compound  case  functional  remark  initial-state ΔBE(In 1s) vs. the In mean in the defect-free film [eV]  In 1s binding energy shift without final-state effects, relative to the same atom in the absence of the defect [eV]
amorphous In-Zn oxide (In:Zn = 2:1)  In atom (bonded to 5 O; 3.12 Å from the defect) at interstitial H (charge -1; as a hydroxyl; nearest metals Zn at 2.6 Å, In at 2.7 Å, In at 2.8 Å, Zn at 2.9 Å and In at 3.1 Å)  r2SCAN  not checked against measurements; a learned potential made the glass; it may ionize in a larger cell; metals trap two of the electrons, and in HSE06 such forms are almost never as stable as charge +1; without the cell's charged background, about 0.2 eV higher per unit of positive charge; with the core hole its sign may differ  0.05  0.13